Calculated properties

According to PBEsol ΔSCF on r2SCAN+rVV10 geometries, a C atom (bonded to 3 H and Si; C-Si 1.85 Å) of intact adsorbed SiMe3(NHSiMe3) on dehydrated a-SiO<sub>2</sub> surface carrying free OH groups (1.4 per nm²) alongside strained, exposed Si atoms (adsorbed at an areal density of 0.69/nm²) (remark: its lab check passed, but had no case like this; one small patch, and a learned potential made the glass; the surface is metastable, as it has a lower form) has a core-level C 1s binding energy (from the vacuum level of the adsorbate-free surface, calibrated to one measured line) of 289.88 eV.